K2AuGa (R3m) by r²SCAN+rVV10 → plasma energy along the a direction 5.46 eV, plasma frequency along the b axis 5.46 eV, ħω_p,c 3.10 eV, free-carrier plasma frequency along the direction where it is highest 5.46 eV
rutile hafnium(IV) oxide by a calculation of effective masses (r²SCAN on HSE06's structure, without spin-orbit coupling) → DOS effective mass of electrons m_de 0.88 m_0, hole DOS mass 2.06 m_0, average hole effective mass 2.06 m_0, minimum energy separation to the next conduction band for states near the CBM 0.10 eV, effective electron mass m_n* in the direction of lowest mass 0.66 m_0, m*_e along the heaviest axis 1.10 m_0
HgSn4 (P6/mmm) by DFT-r2SCAN → RMS Fermi velocity v_F,rms 13.42 10⁵ m/s, plasma energy along the a direction 8.79 eV, plasma frequency along the b axis 8.79 eV, ħω_p,c 8.02 eV
sanbornite (barium disilicate) by DFT-r2SCAN → optical dielectric constant calculated with r2SCAN 2.65